{"compound": "V_O defect in the vicinity of the interface between Al2O3 and the As-terminated (001) surface of GaAs", "system": "1.8 Å into the amorphous Al2O3 from interface 1, the upper As-terminated (001) face of GaAs against Al2O3", "method": "r2SCAN", "remark": "one site in one model; shallow levels aren't counted", "lowest-energy charge state over the entire GaAs bandgap [e]": 0.00}